DFT results

compound & space group & case & theory & result & experimental value \\
\hline
ordered Ge$_{0.125}$Si$_{0.875}$ & No. 121 & +3% biaxial strain in the (001) plane, other dimensions held & revTPSS & ΔE vs. the undeformed cell 17.72 meV/atom; mean in-plane stress (negative in compression) 5.728 GPa & - \\
In2B2AsSb3 & P-4m2 & - & PET-OMAD-S (machine-learned potential) & lowest optical-branch frequency at the BZ center (negative for an imaginary mode) 34.11 1/cm & - \\
Ag$_2$O & No. 136 & - & RPA@r2SCAN & ΔE$_f$ 0.00 eV atom⁻¹ & Ag2O (Pn-3m): formation enthalpy = -30.6 kJ/mol, or -0.106 eV/atom (298 K) \\
Sn$_2$Cu & No. 140 & - & WC & density of electronic states g(E) within roughly 0.2 eV on either side of the Fermi level 0.403 states/eV per atom & - \\
Ca2FeCo3Si4 & C222 & - & DFT-HSE06 & ΔE$_f$ -0.30 eV atom⁻¹ & - \\
WTi$_2$Ta$_3$ & No. 65 & - & DFT-PBEsol & density of electronic states g(E) within roughly 0.2 eV on either side of the Fermi level 1.295 states/eV per atom; Hill-averaged shear modulus G$_H$ 66.17 GPa; modulus of elasticity (Hill average) 176.9 GPa; polycrystalline Poisson's ratio ν (Hill average) 0.337; longitudinal wave speed c$_L$ in a polycrystal 4.466 km s⁻¹; transverse elastic wave velocity in the polycrystal 2.215 km s⁻¹ & - \\
BaLi$_2$AsP & No. 107 & - & DFT-HSE06 & calculated minimum direct band gap 1.041 eV & - \\
VCdI4 & C2/m & - & DFT-r2SCAN & average electron effective mass 0.47 m0 & - \\